Computed values

| formula | space group | theory | remark | energy of mixing from AlP and InP in the P63/mmc structure [meV/atom] |
|---|---|---|---|---|
| Al3In5P8 | C2/m | DFT-r2SCAN | doubtful: the cell and its end members may not have kept one structure | 60.52 |